Task: estimate the r2SCAN result for the (100) surface plane of CuAsSe2 (Pna21) (7.6 Å film).
Answer: electron affinity χ 4.6 eV

Q: What does SevenNet-l3i5 (machine-learned potential) give for the Bi_Te defect (next to 3 Ti) in TiPtTe4 (P-3m1) (1 in 16) (remark: doubtful: it includes the strain energy of another functional's geometry)?
A: The substitutional energy is 1.4 eV.

Q: What does SOGGA give for MgPt8 (I4/mmm)?
A: The density of states within about 0.4 eV of the Fermi energy is 1.034 states/eV per atom.

Q: What does PBEsol give for a thin film exposing the (100) face of PtSi (about 8 Å thick, with Ge for the outermost Si)?
A: The workfunction is 4.9 eV.

Task: estimate the MS2 result for SrPdNiSb2 (P4/nmm).
Answer: density of states within about 0.4 eV of the Fermi energy 0.530 states/eV per atom

Q: What does AM05 give for the (11-20) surface of CsGaBiH (P3m1) (6.8 Å film)?
A: The theoretical VBM–CBM gap is 1.2 eV.

Task: estimate the r2SCAN result for Ru2Cl5I (Amm2).
Answer: density of states within about 0.4 eV of the Fermi energy 0.670 states/eV per atom

Q: What does PBEsol give for the Si_As defect (next to 2 Bi and 4 Sb) in BiSbAs2 (Pm) (1 in 16)?
A: The density of states within about 0.4 eV of the Fermi energy is 0.222 states/eV per atom.

Q: What does HISS give for the Ge_Si defect (5-fold site) in La2VIr4Si3 (P-4m2) (1 in 9) (remark: doubtful)?
A: The total magnetization of the cell is 5.225 μ_B.

Task: estimate the PBEsol result for the (100) surface plane of Zn2NBr (Pna21) (15.5 Å film).
Answer: avg. NN distance rNN 2.023 Å, film thickness t from the outermost nuclear positions 13.93 Å and shortest interatomic distance 1.810 Å

Task: estimate the HSE06 result for La4Zn3Ga (R-3m).
Answer: density of states within about 0.4 eV of the Fermi energy 0.787 states/eV per atom, GH 27.25 GPa, Young's modulus E in the Hill approximation 68.70 GPa, stiffness matrix element C11 90.11 GPa, stiffness matrix element C12 29.58 GPa and stiffness matrix element C13 24.11 GPa

Q: What does HSE06 give for the S_Cl defect (3-fold site) in α-Y2NCl3 (1 in 12)?
A: The substitutional energy is 2.8 eV.

Task: estimate the rev-vdW-DF2 result for the (100) surface plane of BaCuAs (I41md) (11.0 Å film).
Answer: workfunction 3.2 eV

Q: What does PBE0 give for Li2AlGaTe2Se2 (P1)?
A: The theoretical VBM–CBM gap is 3.7 eV.

Task: estimate the LDA result for the (100) surface plane of CaZnGa3 (I-4m2) (6.2 Å film) (remark: doubtful: it includes the strain energy of another functional's geometry).
Answer: E_surf 1.1 J/m²

Task: estimate the SevenNet-0 (machine-learned potential) result for Ga8N (I4/mmm).
Answer: formation enthalpy 0.1 eV per atom

Task: estimate the HSE06 result for a neutral Te vacancy (6-fold site) in Ca6LaTe8 (I4/mmm) (30-atom cell, from the pure elements) (remark: doubtful: it includes the strain energy of another functional's geometry).
Answer: ΔEf 1.1 eV

Q: What does r2SCAN+SOC give for Ti substituting for Nb in Nb2Mo2C3 (C2/m) (1 in 8)?
A: The density of states within about 0.4 eV of the Fermi energy is 0.397 states/eV per atom.

Q: What does r2SCAN give for a neutral La-on-Y antisite in LaYAsSb (R3m) (28-atom cell)?
A: The mean outward relaxation of the nearest neighbours around the defect is 0.072 Å and the maximum change in position of a host atom is 0.077 Å.

Task: estimate the rev-vdW-DF2 result for the Mg_Sn defect in BaNi2SnSb (P4/nmm) (10% Mg).
Answer: density of states within about 0.4 eV of the Fermi energy 0.766 states/eV per atom

Task: estimate the HSE06 result for the (010) surface plane of Ba2CaS3 (Immm) (12.3 Å film).
Answer: ionisation energy 4.9 eV

Q: What does HSE06 give for the Sn_Ga defect in Sc2ZnGa (P4/mmm) (1 in 8)?
A: The density of states within about 0.4 eV of the Fermi energy is 0.446 states/eV per atom.

Task: estimate the r2SCAN result for the Mo_W defect in HfWSi (Pnma) (12.5% Mo).
Answer: density of states within about 0.4 eV of the Fermi energy 0.373 states/eV per atom

Task: estimate the SOGGA result for the Fe_Sn defect in stannite-type Ag2ZnSnS4 (1 in 4).
Answer: total magnetization of the cell 3.999 μ_B and largest on-site spin moment 3.268 μ_B

Q: What does r2SCAN+rVV10 give for FeAl3Si2 (Pbcn)?
A: The formation enthalpy is -0.2 eV per atom.

Task: estimate the r2SCAN result for the neutral Li_Fe defect (site 3 of 3) in Li4NbFe3O12 (P2) (40-atom cell, from the pure elements) (remark: not the ground state; doubtful).
Answer: ΔEf 4.8 eV

Q: What does HSE06 give for the Ga_Pb defect in Pb2CdS2Se (I4/mmm) (1 in 10)?
A: The density of states within about 0.4 eV of the Fermi energy is 0.155 states/eV per atom.

Task: estimate the WC result for Fe substituting for Al in Nb2AlC MAX phase (P63/mmc) (25% Fe).
Answer: density of states within about 0.4 eV of the Fermi energy 0.489 states/eV per atom, total magnetization of the cell 0.000 μ_B and largest on-site spin moment 0.000 μ_B

Q: What does PET-OMat-S (machine-learned potential) give for CrRh2Co (I4/mmm)?
A: The GH is 124.4 GPa, the Young's modulus E in the Hill approximation is 278.0 GPa, the stiffness matrix element C11 is 223.3 GPa, the stiffness matrix element C12 is 63.21 GPa, the stiffness matrix element C13 is 66.97 GPa and the stiffness matrix element C33 is 251.4 GPa.

Task: estimate the MACE-MPA-0 (machine-learned potential) result for a neutral Al-on-Ga antisite (site 1 of 2) in InGaAl2N4 (P3m1) (48-atom cell, from the pure elements).
Answer: ΔEf -1.8 eV

Q: What does r2SCAN give for Y4Hf2As5P (Cm)?
A: The mean P–neighbor distance (6 nearest neighbors) is 2.755 Å and the mean As–neighbor distance (6 nearest neighbors) is 2.832 Å.

Q: What does r2SCAN+rVV10 give for the (110) surface of Sr2Ni3 (Cmce) (6.7 Å film)?
A: The density of states within about 0.4 eV of the Fermi energy is 1.027 states/eV per atom.